First-principles data

Formula; Space group; Theory; Remark; ΔE_mix vs. C2 YScF6 and C2 YInF6 [meV atom⁻¹]
tetragonal Y2ScInF12; No. 121; r2SCAN meta-GGA; doubtful: the cell and its end members may not have kept one structure; -1.803